| Crystal | Space group | Method | Electronic permittivity by r2SCAN |
|---|---|---|---|
| K8NaAg7Bi8Cl40 | No. 5 | r²SCAN | 3.30 |
| BiInTe | No. 62 | r²SCAN | 14.46 |
| CdAlBiTe | No. 160 | r²SCAN | 11.78 |
| ordered ZnTe0.8Se0.2 | No. 44 | r²SCAN | 7.61 |
| AgMgGaTe3 | No. 9 | r²SCAN | 7.71 |
| K2NaInP2 | No. 72 | r²SCAN | 5.85 |
| Cu2CdGeTe2S2 | No. 5 | r²SCAN | 11.22 |
| CuGePS | No. 29 | r²SCAN | 11.73 |
| AgZnInSe3 | Cm | r²SCAN | 7.84 |
| orthorhombic magnesium germanium nitride | No. 33 | r²SCAN | 4.64 |
| ordered Mg0.5Hg0.25Zn0.25Te | No. 121 | r²SCAN | 7.08 |
| Mg2Ge3O8 | No. 212 | r²SCAN | 3.23 |